Computed values

tetragonal SnNiTl2Te4 in No. 121 by SOGGA => magnetic moment 0.00 μB/atom
Ti2Co6B in Fm-3m by r2SCAN (remark: doubtful: two programs disagree under PBEsol) => magnetic moment 0.33 μB/atom
Tl2MnSiS4 in I-42m by WC => magnetic moment 0.00 μB/atom
monoclinic Mn2Mg2S3Se in No. 8, uniaxial [001] strain of +3%, laterally clamped by r2SCAN => magnetic moment 0.00 μB/atom
monoclinic Pd6Pt2Fe in No. 12, +3% shear, axes [001] and [010] by PBEsol => magnetic moment 0.55 μB/atom
monoclinic NiPd3Co in No. 8, using the Pd3RhNi cell parameters by PBEsol => magnetic moment 0.73 μB/atom
orthorhombic FeRb2Se2 in No. 72 by PBEsol => magnetic moment 0.80 μB/atom
rhombohedral FeTiO3 in No. 161 by HSE06 => magnetic moment 0.80 μB/atom
orthorhombic Ni2Fe2Mn3 in No. 44, at 15 GPa by PBEsol (remark: doubtful) => magnetic moment 0.19 μB/atom
FeRuPtAu5 in Pmm2 by PBEsol => magnetic moment 0.53 μB/atom
hexagonal Ga2Gd in No. 191, ε_[1-100] = +2%, uniaxial by PBEsol => magnetic moment 2.39 μB/atom
HfZrFe4 in P-3m1 by rev-vdW-DF2 => magnetic moment 1.03 μB/atom
trigonal IrBaGeO6 in No. 149 by LDA => magnetic moment 0.00 μB/atom
C14H20CuF12N2O2 in P2/c, at 1.5 GPa by HSE06+D3 => magnetic moment 0.02 μB/atom
hexagonal InFeLa3S7 in No. 173 by r2SCAN (remark: not the ground state) => magnetic moment 0.33 μB/atom
tetragonal Pt9CrSc2 in No. 123 by AM05 => magnetic moment 0.20 μB/atom